First-principles data

layer of adsorbed CH<sub>3</sub>C on Si-terminated hexagonal MoSi<sub>2</sub>(10-11), simulation cell of 1.07 nm² in the surface plane by optB88-vdW//rev-vdW-DF2 (remark: not checked against measurements) => average formation energy per adsorbate at a coverage of 0.9 nm⁻², relative to gas-phase CH<sub>4</sub> and H<sub>2</sub> 1.65 eV, average formation energy per adsorbate at a coverage of 2.8 nm⁻², relative to gas-phase CH<sub>4</sub> and H<sub>2</sub> 1.64 eV, average formation energy per adsorbate at a coverage of 3.7 nm⁻², relative to gas-phase CH<sub>4</sub> and H<sub>2</sub> 1.70 eV, average formation energy per adsorbate at a coverage of 5.6 nm⁻², relative to gas-phase CH<sub>4</sub> and H<sub>2</sub> 1.77 eV, average formation energy per adsorbate at a coverage of 6.6 nm⁻², relative to gas-phase CH<sub>4</sub> and H<sub>2</sub> 1.83 eV
InGaZnO<sub>4</sub> in the amorphous state, O atom (bonded to 1 In, 1 Ga and 2 Zn; 3.37 Å from the defect) at an O vacancy (charge +2; the missing O was bonded to 1 In, 1 Ga and 1 Zn; nearest metals In at 2.1 Å, Zn at 2.2 Å, Ga at 2.4 Å, Zn at 2.9 Å and Zn at 3.0 Å) by LAK on r2SCAN geometries (remark: such values missed their lab check; a learned potential made the glass) => ¹⁷O quadrupole coupling C_Q (eQV_zz/h) 1.83 MHz
amorphous SiO2 with 4.1 OH per nm², band of the antisymmetric deformation of CH3 bonded to Si (4 modes per cell) at the reacting site before the step O-H* + O-SiMe2(NMe2)* → (O)2SiMe2* + HNMe2 (earlier: SiMe2(NMe2)2 binds at O-H and loses NMe2 as HNMe2), 1.5 nm² cell by DFT (PBEsol) (remark: not checked against measurements; one small patch, and a learned potential made the glass) => I<sub>IR</sub> per cell (E ⊥ surface) 11 km/mol
surface-bound CH<sub>3</sub>CNCH<sub>2</sub> on aluminum-terminated θ-CuAl<sub>2</sub>(001) by RPBE//rev-vdW-DF2 (remark: the same calculation in rev-vdW-DF2 missed its lab check) => ΔE<sub>form</sub> with CH<sub>4</sub>, NH<sub>3</sub> and H<sub>2</sub> gases as the energy reference 3.71 eV
freestanding (111)-oriented monoclinic HfO<sub>2</sub> (P21/c) thin film with a thickness of 5 cation layers, 49 Å² surface cell, 3 NH<sub>3</sub> added to each of the top and bottom faces by r2SCAN on r2SCAN+rVV10 geometries (remark: not checked against measurements) => E<sub>surf</sub> (mean of both faces, relative to the crystal and free NH3 at 0 K) 0.45 J m⁻², energy with respect to the bulk monoclinic (P21/c) phase and isolated NH<sub>3</sub> at 0 K 137.6 meV per cation, mean NH<sub>3</sub> uptake energy per molecule, relative to the adsorbate-free film (negative if downhill) -1.045 eV
reaction Al(CH<sub>3</sub>)<sub>2</sub>* + RhF<sub>6</sub>* → Al(CH<sub>3</sub>)<sub>2</sub>F* + RhF<sub>5</sub>* on the Al/Rh-terminated RhAl(110) surface by r2SCAN+rVV10//rev-vdW-DF2 (remark: the same calculation in rev-vdW-DF2 missed its lab check; only an estimate, as no saddle converged; the top lies below the separated reactants or products) => ΔE‡ from the separately adsorbed reactants -1.47 eV
silicon, interstitial Tc, q = -1, S = 1, ~T<sub>d</sub> by DD-PBE0 on HSE06 geometries (remark: sensitive to the k-mesh) => integrated spin density summed over all Si sites 1.27 electrons, integrated spin density summed over all Tc sites 0.72 electrons
surface reaction AlH(CH<sub>3</sub>)<sub>2</sub>* + Ti(CH<sub>3</sub>)Cl<sub>3</sub>* → AlH(CH<sub>3</sub>)<sub>2</sub>Cl* + Ti(CH<sub>3</sub>)Cl<sub>2</sub>* on the Al-terminated γ-TiAl(110) surface by r2SCAN+rVV10//rev-vdW-DF2 (remark: this method puts whole depositions too far uphill; a bond is so stretched that an adsorbate may be little more than its pieces; the energy of spin polarization is rev-vdW-DF2's; the slab's lower magnetic state isn't used) => ΔE<sub>rxn</sub> (species adsorbed separately) 0.34 eV